Calculated properties

YGaTe3 (Cmc21, orthorhombic)
functional: r2SCAN+rVV10
hole mass (harmonic mean over directions): 0.358 m_e

LiInO2 (I41/amd)
functional: GGA-PBEsol
hole mass (harmonic mean over directions): 1.017 m_e

ZnSiO3 (Amm2)
functional: r²SCAN
remark: doubtful
hole mass (harmonic mean over directions): 1.850 m_e

ordered Ga0.5Al0.5Sb (I-42d, tetragonal)
functional: r²SCAN
hole mass (harmonic mean over directions): 0.139 m_e
highest zone-centre vibration of the computed cell: 318.0 cm⁻¹

Cu2CaSiSe4 (I-42m)
functional: TASK
hole mass (harmonic mean over directions): 0.813 m_e

RbC2N2Br (C2/m, monoclinic)
functional: GGA-PBEsol
hole mass (harmonic mean over directions): 2.878 m_e

Zn2SnGe2O8 (C2/m, monoclinic)
functional: DFT-LDA
remark: doubtful
hole mass (harmonic mean over directions): 1.468 m_e

BeMg3O4 (I-42m)
functional: GGA-PBEsol
remark: doubtful
hole mass (harmonic mean over directions): 1.062 m_e

Be2Cd3SSe4 (Imm2, orthorhombic)
functional: vdW-DF2
hole mass (harmonic mean over directions): 0.844 m_e

CsTaOBrCl3 (P1, triclinic)
functional: r²SCAN
remark: doubtful
hole mass (harmonic mean over directions): 2.101 m_e

Na2Cu2ZrO4 (C2/m, monoclinic)
functional: r²SCAN
remark: doubtful
hole mass (harmonic mean over directions): 2.322 m_e

FrBe2BO3F2 (R32, rhombohedral)
functional: DFT-LDA
hole mass (harmonic mean over directions): 2.277 m_e

Au2In2Se3S (Pm, monoclinic)
functional: rVV10
hole mass (harmonic mean over directions): 0.476 m_e
shear modulus (Hill average): 12.68 GPa
Young's modulus (Hill average): 32.51 GPa
Poisson's ratio (Hill average): 0.282

MgCd5Se2Te4 (P3m1)
functional: GGA-PBEsol
hole mass (harmonic mean over directions): 0.208 m_e
shear modulus (Hill average): 13.30 GPa
Young's modulus (Hill average): 36.17 GPa
elastic constant C11: 61.75 GPa
elastic constant C12: 35.74 GPa

SrCa2O3 (P-3m1, trigonal)
functional: GGA-PBEsol
hole mass (harmonic mean over directions): 0.812 m_e
shear modulus (Hill average): 70.76 GPa
Young's modulus (Hill average): 173.9 GPa
elastic constant C11: 196.6 GPa
elastic constant C12: 59.94 GPa

TiAs2O6F2 (P-3m1, trigonal)
functional: rVV10
remark: doubtful
hole mass (harmonic mean over directions): 2.099 m_e

LiN3 (R-3m, rhombohedral)
functional: r2SCAN+D4
remark: doubtful
hole mass (harmonic mean over directions): 1.921 m_e

MgCdZn2Te4 (P3m1, trigonal)
functional: r2SCAN+D3(BJ)
hole mass (harmonic mean over directions): 0.338 m_e

Rb2NaInBr4 (P2/m, monoclinic)
functional: TASK
remark: doubtful
hole mass (harmonic mean over directions): 1.827 m_e

CsZnAs (P63/mmc, hexagonal)
functional: mBEEF
hole mass (harmonic mean over directions): 0.111 m_e

SnSiO4 (C2221)
functional: mTASK
remark: doubtful
hole mass (harmonic mean over directions): 4.804 m_e

BaSrSTe (R3m, rhombohedral)
functional: rSCAN
hole mass (harmonic mean over directions): 0.507 m_e

Na2CuNbS4 (I-42m, tetragonal)
functional: mBJ
hole mass (harmonic mean over directions): 2.357 m_e

CaYAgSe3 (Cmcm, orthorhombic)
functional: GGA-PBEsol
hole mass (harmonic mean over directions): 0.470 m_e